First-principles data

formula & space group & system & functional & result \\
\hline
ordered Hg₀.₂₅Cd₀.₇₅Te & P4̄3m & (331) slab & r2SCAN+rVV10 & surface formation energy 0.42 J m-2 \\
Ag₇Ge₃Pd₂Ru₄Zn₂ & P4/mmm & - & PBEsol & incompressibility 159 GPa \\
Bi₄Nd₄O₆Sr₂TeY₂ & I4mm & - & r2SCAN & lowest of the three principal plasma energies 0.01 eV; middle principal plasma frequency normalised by the highest 1; solar-weighted absorptance of a planar surface 50 %; visible light transmission (VLT) at 10 nm film thickness 87 %; plasmonic FOM (−Re ε/Im ε) at 633 nm 0.00; reflectance at 633 nm 46 % \\
B₄NiV₄ & C2/m & (201) slab, no spin & r2SCAN & surface formation energy 3.78 J m-2 \\